Q: What does r2SCAN+rVV10 give for the band of the O-H stretch of OH bonded to Hf and O (one mode per cell) at the reacting site after the step O-HfCl3* + H2O2 → O-HfCl2(OOH)* + HCl (earlier: HfCl4 binds at O-H and loses Cl as HCl) on α-cristobalite SiO2(101) with 4.9 single silanols per nm² (1.6 nm² cell) (remark: such values missed their lab check in r2SCAN+rVV10; the product may have lower forms)?
A: The harmonic wavenumber is 3651 cm-1, the anharmonic wavenumber (Morse estimate) is 3459 cm-1 and the harmonic wavenumber with D in place of H is 2660 cm-1.

Task: estimate the r2SCAN molecular dynamics result for the recoil ejection of SiHCl from the surface of Si0.5Ge0.5(100)-(2×1), with one H on each dimer atom, then modified (added HCl: 3.3 per nm²) (kick along the outward normal to the group SiHCl as a whole, which has 2 Si-Ge bonds to the surface and whose Si lies 3.49 Å below the highest atom, 1.22 nm² cell at 0 K, one trajectory after a recoil of 5.953 eV).
Answer: greatest force pulling the SiHCl back 3.98 eV/Å, rise of the SiHCl at the greatest force 1.02 Å, angle of its flight from the normal (as the SiHCl comes clear) 25 degrees, kinetic energy of its lateral motion (as the SiHCl comes clear) 0.07 eV, kinetic energy of its rotation and vibration (as the SiHCl comes clear) 0.39 eV and kinetic energy of the slab (as the SiHCl comes clear) 1.21 eV

Q: What does DD-r2SCAN give for Sr on Hf's site next to interstitial Li in monoclinic HfO2 (space group P21/c) (net spin 1 μB at charge +2 and 0 μB at charge +1) (remark: the host also self-traps holes; such values missed their lab check)?
A: The vertical photoionization energy (hole release from charge +2) is 2.23 eV.

Q: What does PBE0-D3(BJ)//ωB97X-D3(BJ) give for the gas-phase ion-pair formation e⁻ + Se(OH)(OtBu) → Se(OH)⁻ + OtBu⁺ (rearranged) + e⁻ (remark: not checked against measurements)?
A: The thermochemical threshold energy at 0 K is 6.63 eV.

Task: estimate the rev-vdW-DF2//r2SCAN+rVV10 result for CO adsorbed on amorphous Si3N4 with 4.3 F and 4.3 NH per nm² (coverage 0.86 per nm², reacted: its C on 1 N and 1 Si, inserted into a surface bond, and in the surface 1 Si-N bond opened) (remark: not checked against measurements; one small patch, and a learned potential made the glass; the surface is metastable, as it has a lower form; other products may be lower).
Answer: reactive adsorption energy from the gas (negative if exothermic) -0.53 eV

Q: What does B2GP-PLYP-D3(BJ)//ωB97X-D3(BJ) give for the gas-phase dissociative ionization e⁻ + Co(CO)2(NO)(PMe3) → Co(CO)2(PMe3)⁺ + NO + 2 e⁻ (remark: not checked against measurements)?
A: The thermochemical threshold energy at 0 K is 7.87 eV.

Task: estimate the r2SCAN result for a S vacancy next to a S vacancy in zinc-blende ZnS (space group F-43m) (charge state 0) (remark: such values missed their lab check, which had only other elements).
Answer: initial-state Zn 2p binding-energy shift from the perfect crystal (one atom 3.5 Å from the defect's centre) 0.59 eV, initial-state S 2p binding-energy shift from the perfect crystal (one atom 3.6 Å from the defect's centre) 0.05 eV, initial-state S 2p binding-energy shift from the perfect crystal (one atom 3.7 Å from the defect's centre) 0.16 eV, initial-state Zn 2p binding-energy shift from the perfect crystal (one atom 3.7 Å from the defect's centre) 0.10 eV, initial-state Zn 2p binding-energy shift from the perfect crystal (mean over 2 atoms 4.2 Å from the defect's centre) -0.01 eV and initial-state S 2p binding-energy shift from the perfect crystal (one atom 4.3 Å from the defect's centre, the lower in value of 2 sorts there) -0.07 eV

Task: estimate the ωB97M-V/C-PCM//B3LYP-D4 result for the aqueous GeH(SiH3)2-OH + HF + H3O⁺ reaction (Ge–O cleavage, SiGe cluster model) (3 extra explicit H2O, [preassociated etchant] = 1 M, associative mechanism) (remark: this method missed its lab check; a structure keeps a stray imaginary mode).
Answer: Gibbs energy of the reactant complex relative to the separated reactants (25 °C) 3.5 kJ/mol

Task: estimate the PBEsol ΔSCF on r2SCAN+rVV10 geometries result for a Mo atom (bonded to 6 C, and to 2 Cu of the surface) of intact adsorbed Mo(CO)6 on bare, unpassivated (111) Cu2O (adsorption density 0.81 nm⁻²) (remark: its lab check passed, but had no case like this; another termination may be more stable; the surface is metastable, as it has a lower form; partly dissociated, with a bond stretched by over 18%; includes a rearrangement of the slab; its calibration, in a metal, may not carry over; a bond of the surface opens; less sure, as electrons probably drifted into a level that the hole pulls down; less sure for a transition metal in a compound).
Answer: core-level Mo 3d5/2 binding energy (from the vacuum level of the adsorbate-free surface, calibrated to one measured line) 233.74 eV

Task: estimate the PBEsol result for CoFe (space group Pm-3m) ([111] tensile deformation with full transverse and shear relaxation).
Answer: volume change (at 15% tensile strain) 7.8 % and volume change (at 17.5% tensile strain) 9.1 %

Q: What does harmonic transition-state theory on RPBE//rev-vdW-DF2 give for Rh(CH2CHCHCH2)* + O* → Rh* + CH2CHCH(CH2)O* on Rh(100) (remark: an earlier saddle may be higher)?
A: The log10 of the forward rate constant in s⁻¹ (200 °C, per site at unit coverages) is -9.0, the log10 of the forward rate constant in s⁻¹ (300 °C, per site at unit coverages) is -5.3, the log10 of the forward rate constant in s⁻¹ (400 °C, per site at unit coverages) is -2.7 and the log10 of the backward rate constant in s⁻¹ (300 °C, per site at unit coverages) is 3.0.

Task: estimate the r2SCAN result for Cr on La's site in hexagonal La2O3 (space group P-3m1) (net spin 2 μB at charge +1 and 3 μB at charge 0) (remark: such values missed their lab check).
Answer: relaxation energy (charge +1, from the geometry of charge 0) 1.43 eV, Huang Rhys factor (charge +1, from the geometry of charge 0) 35, effective phonon energy (charge +1, along the +1/0 configuration coordinate) 38 meV, relaxation energy (charge 0, from the geometry of charge +1) 1.37 eV, Huang Rhys factor (charge 0, from the geometry of charge +1) 36 and effective phonon energy (charge 0, along the +1/0 configuration coordinate) 34 meV

Task: estimate the r2SCAN result for an O atom (bonded to 1 Ga and 2 Zn; 3.91 Å from the defect) at an O vacancy (charge 0; the missing O was bonded to 2 Ga and 1 Zn; nearest metals Ga at 1.5 Å, Ga at 1.6 Å, Zn at 2.2 Å, Zn at 3.6 Å and Zn at 3.6 Å) in amorphous InGaZnO_x (In/Ga/Zn molar ratio 1/4/1) (remark: not checked against measurements; a learned potential made the glass; with the core hole its sign may differ).
Answer: initial-state O 1s binding-energy shift (relative to its element's mean in the defect-free film) -0.54 eV and initial-state O 1s binding-energy shift (relative to the same atom without the defect) 0.12 eV

Q: What does r2SCAN+rVV10//rev-vdW-DF2 give for the reaction Ir(acac)(CO)2* → Ir(CO)2* + acac* on Ir(111) precovered with 5.6 CO per nm² (1.61 nm² cell, acac: acetylacetonate) (remark: the same calculation in rev-vdW-DF2 missed its lab check on clean surfaces' barriers; DFT didn't follow the whole path; it binds differently on the clean surface)?
A: The energy of the transition state less that on the clean surface, both relative to the gas is 0.67 eV.

Task: estimate the rev-vdW-DF2 result for *HCHO → *HCO + *H on CH2CHCHCH2*-precovered Ru(0001), 2.0 CH2CHCHCH2* nm⁻² (simulation cell of 1.02 nm² in the surface plane) (remark: this method missed its lab check on clean surfaces' barriers; an adsorbed state may be short-lived).
Answer: reverse activation barrier from the separately adsorbed products 0.54 eV

Q: What does DD-PBE0 on HSE06 geometries give for a Mg substitutional on Hf next to an O vacancy in HfZrO4 (space group Pc) (polar orthorhombic phase, Hf and Zr in alternate (001) planes, charge -1, spin 1/2, on the O site with 2 Hf and 1 Zr at a mean 2.11 Å, about C1 symmetry, nucleus: Zr with 6 O at 2.02 to 2.23 Å, with the most spin)?
A: The quadrupole coupling eQVzz/h of ⁹¹Zr is -59.2 MHz and the net spin on the atom (in its Voronoi cell) is 0.291 electrons.

Q: What does rev-vdW-DF2 give for the GaN(10-10)-supported Nb_2 cluster (bare support) (most stable structure located, not reacted with the substrate) (remark: the same calculation in r2SCAN+rVV10 missed its lab check; the intact adatom is only metastable; rests on an intact structure that is metastable against reacting with the surface)?
A: The binding energy per atom against isolated adatoms (positive if bound) is -0.01 eV and the energy to detach one atom as an isolated adatom is -0.03 eV.

Q: What does r2SCAN give for Ru_i in amorphous TeO2 (charge state +1, averaged over the lowest-energy site in each cell) (remark: this method missed its lab check; a learned potential made the glass)?
A: The distance from Ru to its nearest atom is 1.98 Å.

Q: What does r2SCAN give for a Re substitutional on Y in rhombohedral YOF (space group R-3m)?
A: The Bader charge of the Re atom (defect charge +4) is 3.12 e, the Bader charge of the Re atom (defect charge +3) is 2.85 e, the Bader charge of the Re atom (defect charge +2) is 2.54 e, the Bader charge of the Re atom (defect charge -1) is 1.24 e, the Bader charge of the Re atom (defect charge -2) is 0.78 e and the Bader charge of the Re atom (defect charge -3) is 0.41 e.

Q: What does PBEsol ΔSCF on HSE06 geometries give for an added N atom (bonded to 1 In at 2.07 Å and 3 Hf at 2.12 to 2.23 Å; 1.6 Å into the amorphous HfO2 from the interface) at an O vacancy with 2 N in place of 2 O beside it (charge +6; 1.3 Å into the amorphous In2O3 from the interface) in a stack of amorphous HfO2 on amorphous In2O3 (remark: atoms' shifts narrowly missed their lab check; one small model of the interface; includes a wider rearrangement of the stack; an unsure alignment; atoms move off their sites)?
A: The core-level N 1s binding energy (from the valence band maximum of amorphous In2O3, calibrated to one measured line) is 395.09 eV.

Q: What does HSE06 give for an N vacancy near the interface of SiO2 on Si3N4 (model 2) (3-coordinated site (all Si) in amorphous SiO2, 0.4 Å away from interface 2) (remark: one site in one model; shallow levels aren't counted; includes a wider rearrangement of the stack; the defect moves or rebonds away from this site)?
A: The stable charge with the Fermi level at the VBM of amorphous Si3N4 is 1 e and the stable charge with the Fermi level at the CBM of amorphous Si3N4 is -1 e.

Q: What does r2SCAN on r2SCAN+rVV10 geometries give for an unsupported (001) nanosheet comprising 6 cationic layers of m-Hf0.5Zr0.5O2 (P21/c) (Hf and Zr planes in alternation, 2×1 cell, bare slab, 1 Ba substituted for Hf and 1 O vacancy per 53 Å² cell, dopants at mid-thickness) (remark: not checked against measurements)?
A: The solution energy (taking up rock-salt BaO and giving off monoclinic HfO2) is 1.599 eV per Ba.

Q: What does rev-vdW-DF2 on r2SCAN+rVV10 geometries give for one Au atom on free-standing monolayer 1H-MoS2 with two S vacancies, one in each face and as close as they can be, at 4% biaxial tension (remark: the same calculation in r2SCAN+rVV10 missed its lab check)?
A: The binding energy (at its deepest site, against the free atom, positive if bound) is 3.32 eV, the energy relative to the free atom (at the transition state for passing through) is -2.11 eV, the energy relative to an adatom on the pristine sheet (at its deepest site) is -2.38 eV and the energy relative to an adatom on the pristine sheet (at the transition state for passing through) is -1.17 eV.

Q: What does binary-encounter-Bethe (BEB) theory on G0W0 levels//ωB97X-D3(BJ) give for gaseous InMe(SiMe3) (name: methyl(trimethylsilyl)indium) (remark: not checked against measurements)?
A: The electron energy at the peak of the ionization cross section is 66 eV.